Simulation summary

wurtzite ZnO (P63mc), Al on Zn's site next to Cu on Zn's site, charge 0 by r2SCAN meta-GGA → Bader charge of Zn (one atom 4.2 Å from the defect's centre) 1.27 e, Bader charge of Zn (one atom 4.3 Å from the defect's centre) 1.27 e, Bader charge of Zn (mean over 2 atoms 4.4 Å from the defect's centre) 1.27 e, Bader charge of Zn (one atom 4.7 Å from the defect's centre) 1.27 e
(110) surface of GaAs with one OH group bound to each outermost gallium atom and one hydrogen atom to each outermost arsenic atom, Zn atom (in C2H5Zn; bonded to C, and to 2 O of the surface) of the adsorbed product of the step O-H* + ZnEt2 → O-ZnEt* + C2H6, surface concentration Γ = 0.74 nm⁻² by r²SCAN on r²SCAN+rVV10 geometries (remark: the surface is metastable, as it has a lower form; the product may have lower forms) → Bader charge of Zn (ground state) 1.01 e, Bader charge of Zn (with the core hole, counting its charge) 1.57 e, adsorbate's gain of Bader electrons with the core hole (which overstates the charge transfer) 0.26